HSE06 predicts that P42/nmc-phase HfO2 with 25% Zr on the cation sublattice, dopants filling neighbouring cation planes one by one, the planes normal to the c axis of the polar phase (Hf24Zr8O64 periodic cell, no epitaxial constraint, relaxed lattice) (remark: the same calculation in r2SCAN+rVV10 missed its lab check; functionals disagree widely) has a ⟨ε^S⟩, static relative permittivity of 71.0, an ε_min^S (static, smallest principal value) of 17.5, an intermediate principal static κ at fixed strain of 96.7 and a highest principal static k value at fixed strain of 98.9.
r2SCAN+rVV10 predicts that Hf0.5Zr0.5O2 in the tetragonal P42/nmc phase with 6.25% silicon substitution on the cation sublattice (+3% biaxial strain relative to the polar phase's (111) plane, lowest-energy orientation for this phase, one Hf15Zr15Si2O64 SQS cell) (remark: this method missed its lab check; the tetragonal cell is distorted, and is tetragonal only on average) has a ⟨ε^S⟩, static relative permittivity of 28.1, an out-of-plane static permittivity at fixed strain, fourfold axis about 55° from the film normal of 22.4, an ε_min^S (static, smallest principal value) of 20.3, an intermediate principal static κ at fixed strain of 25.9 and a highest principal static k value at fixed strain of 38.1.